First-principles data

Ta9VO25 (I-4) by r2SCAN → density 7.29 g/cm³, energy above competing phases -12 meV/atom, cohesive energy 7.26 eV/atom
Hf₃Sc₂Ge₄ (Pnma) by r2SCAN+rVV10 → shear modulus 64 GPa, Young's modulus 163 GPa